Computed values

- monoclinic hafnia, interstitial iridium (Ir_i), spin state with total moment 0 μB for defect charge +3 and 1 μB for defect charge +2: DFT-r2SCAN (remark: a lower electronic state was found; such values missed their lab check) emission width at 0 K (electron capture at charge +3) 0.64 eV